DFT results

| Formula | System | Method | Remark | Quadrupole coupling C_Q of ¹⁷O [MHz] |
|---|---|---|---|---|
| amorphous InGaZnO4 with a low mass density of 5.24 g cm⁻³ | O atom (bonded to 1 In, 2 Ga and 1 Zn at 1.90 to 2.27 Å), defect-free, quenched sample 6 | LAK on r2SCAN geometries | such values missed their lab check; a learned potential made the glass | -3.18 |